DFT results

BeCd₂Te₃ (P3m1, no. 156), -1.2% biaxial strain parallel to (0001) by SevenNet-0+D3(BJ) (machine-learned potential) → ΔE vs. the undeformed cell 1.836 meV per atom, half-trace of the in-plane stress tensor (compression negative) -0.817 GPa